DFT results

formula	symmetry	functional	result
BaSrMn3As4	Amm2	r²SCAN	theoretical density 5.41 g/cm3; energy above the convex hull of competing phases -6 meV per atom; E_coh 3.75 eV per atom
PdRhF6	R-3	r²SCAN	theoretical density 5.49 g/cm3; energy above the convex hull of competing phases 14 meV per atom; E_coh 3.48 eV per atom
Ti5W2B10C2	R-3m	r²SCAN	computed band gap 0.00 eV
Tl3Cr(O2)4	I-42m	r²SCAN+U	atomic volume 15.6 A^3/atom
Re2CoIr7	P4/nmm	r²SCAN	highest magnetic moment on any atom 2.08 μB; volume magnetization μ0M 0.00 T; magnitude of the spin polarization at the Fermi level 0.0 %; FM stabilisation energy against the most favourable competing order -4 meV per magnetic atom
Gd2ScB6	P6/mmm	PBE	ΔEf -0.59 eV per atom
ordered BiI1.5Cl1.5	Fdd2	LDA	computed smallest direct band-gap energy Eg,dir 2.61 eV
orthorhombic perovskite sodium uranate(V)	-	r²SCAN+U	rigidity modulus 58.3 GPa
Zn3SnO2N2	Pm	r²SCAN	theoretical density 6.10 g/cm3; energy above the convex hull of competing phases 42 meV per atom; E_coh 3.69 eV per atom
CsCd3ScS5	R3m	r²SCAN	ΔEf -1.25 eV per atom
Li5Nd4LuSe2S8	R-3m	r²SCAN	bulk modulus B 46 GPa
V3MoN4	P6_3/mmc	PBE	rigidity modulus 263.7 GPa; Young's modulus 628 GPa